Computed values

CsRbCd₂Sb₂ (space group P4mm, #99), sodium dopant on a cadmium site, 1-in-8 replacement / PET-OMat-S (machine-learned potential) / substitution energy E_sub: -0.10 eV
HfTiMoSi6 (space group P2), Ag substituting for Ti, 1 in 4 / optPBE-vdW (remark: doubtful: it includes the strain energy of another functional's geometry) / substitution energy E_sub: 3.68 eV
Mg3Au4Sn (space group Im-3m), Sb substituting for Sn, 1 in 4 / r²SCAN / substitution energy E_sub: 0.46 eV
wurtzite BP, platinum dopant on a boron site, 1-in-36 replacement / HSE (remark: doubtful: it includes the strain energy of another functional's geometry) / substitution energy E_sub: 3.43 eV
spinel MnFe₂O₄ (space group Fd-3m, #227), ruthenium dopant on an iron site, 1-in-8 replacement / SCAN+rVV10 (remark: doubtful: it includes the strain energy of another functional's geometry) / substitution energy E_sub: 1.03 eV
Nb₂TiSe₆, chlorine dopant on a selenium site (next to 1 Nb and 2 Ti) in a sheet, 1-in-18 replacement / r²SCAN+rVV10 (remark: doubtful) / substitution energy E_sub: -1.52 eV
Cr3Si-type Nb₃Si, cadmium dopant on a silicon site, 1-in-8 replacement / PET-MAD-S 1.6 (machine-learned potential) / substitution energy E_sub: 2.44 eV
ZrCu₅ (space group P6/mmm, #191), hafnium dopant on a zirconium site, 1-in-6 replacement / PET-MAD-S 1.6 (machine-learned potential) / substitution energy E_sub: 0.15 eV